Computed values

| formula | space group | system | method | remark | result |
|---|---|---|---|---|---|
| AlGaInN3 | P2_1 | - | RPBE | doubtful: it includes the strain energy of another functional's geometry | E_form -0.36 eV atom⁻¹ |
| ReMoS2Te2 | P-6m2 | - | rev-vdW-DF2 | - | mean atomic volume 22.0 Å³ per atom |
| ZrHf2S4Se2 | - | isolated sheet, uniaxial strain of +3.2% parallel to the shortest primitive vector, no Poisson relaxation | PET-OMat-S (machine-learned potential) | - | strain energy 8.596 meV atom⁻¹; uniaxial stress (tension positive) 2.121 N/m |
| AlBiPAs | P3m1 | - | DFT (PBE) | - | crystal density 4.995 g/cm3; avg. NN distance rNN 2.537 Å; lattice parameter a 3.978 Å; lattice constant c 8.293 Å; average Bi-site bond length (4 nearest neighbors) 2.962 Å |
| Ga4Te3Se | P3m1 | - | PET-OMAD-S+D3(BJ) (machine-learned potential) | - | softest optical mode frequency at q = 0 (negative if unstable) 23.58 cm^-1 |
| PbSn2Si2 | R3m | - | DFT (PBEsol) | - | crystal density 5.643 g/cm3; avg. NN distance rNN 2.618 Å; lattice parameter a 4.343 Å; lattice constant c 54.12 Å; average Pb-site bond length (4 nearest neighbors) 2.758 Å |
| ZnCdSe2 | P-3m1 | - | rev-vdW-DF2 | - | softest optical mode frequency at q = 0 (negative if unstable) 18.93 cm^-1 |
| PtPdAsI | - | isolated sheet, in-plane strain: -1%, biaxial | DFT (PBE) | doubtful | work function φ 4.69 eV |
| ZrWGe4 | P2 | +1% biaxial strain in the (001) plane | PET-MAD-S 1.6 (machine-learned potential) | - | mean atomic volume 16.7 Å³ per atom |
| MoS2 | - | isolated sheet | r²SCAN+rVV10+SOC | - | E_form -1.00 eV atom⁻¹ |
| NbFeBa2O6 | P4/mmm | - | CHGNet 0.3.0 (machine-learned potential) | not the ground state; without LO-TO splitting | maximum zone-center phonon frequency (no LO-TO splitting) 644 cm^-1 |
| AlBe | P-6m2 | at 8 GPa | DFT (LDA) | - | mean density of states in a window of roughly ±0.2 eV centred on EF 0.389 states/eV per atom |